Compound & Space group & Case & Method & 50% quantile of the κ$_{L}$-weighted phonon frequency distribution for a 100 nm grain size [cm^-1] & 90% quantile of the κ$_{L}$-weighted phonon frequency distribution for a 100 nm grain size [cm^-1] \\
\hline
Y4OsBr4 & C2/c & at 600 K & r2SCAN+rVV10 & 37 & 111 \\
titanite-type CaAlSiO$_{4}$F & - & at T = 600 K & DFT-r2SCAN & 156 & 469 \\